the vapor-phase ligand metathesis of SnCl4 with AlH3 giving SnHCl3 and AlH2Cl was studied in ωB97M-V//ωB97X-D3(BJ) (remark: not checked against measurements), where its reaction enthalpy at 298 K equals -95.5 kJ/mol, its Gibbs energy of reaction at 100 °C and 1 bar equals -105.5 kJ/mol, its Gibbs energy of reaction at 200 °C and 1 bar equals -108.4 kJ/mol, its Gibbs energy of reaction at 300 °C and 1 bar equals -111.4 kJ/mol and its Gibbs energy of reaction at 400 °C and 1 bar equals -114.5 kJ/mol.

MoCl5 adsorbed on a full inhibitor layer of bis(dimethylamino)dimethylsilane (bound by SiMe2(NMe2)2 + H* → SiC4H12N* + C2H7N; 1.8 per nm²), less one molecule per cell, on amorphous Al2O3 with 7.2 OH/nm² (10 Pa gas pressure, 1.11 nm² cell) was studied in transition-state theory on optB88-vdW//r2SCAN+rVV10 (remark: not checked against measurements; one patch of a glass that a learned potential made; the slab has a lower form; with estimated vibrations), where its log10 of the equilibrium fractional coverage by the intact molecule, ignoring reactions (400 °C) equals -0.8.

Cl⁻ production by DEA to gas-phase AgCl(NH3) with Ag(NH3) as the neutral fragment was studied in CCSD(T)//ωB97X-D3(BJ) (remark: not checked against measurements), where its thermochemical threshold energy at 0 K equals 0.68 eV.

The etch reaction CoCl2(s) + THF(g) → CoCl2(THF)(g) of bulk CoCl2 crystal (R-3m) was studied in rev-vdW-DF2//r2SCAN+rVV10 (remark: only r2SCAN+rVV10 has a lab check's verdict), where its overall reaction energy per atom removed equals 1.00 eV.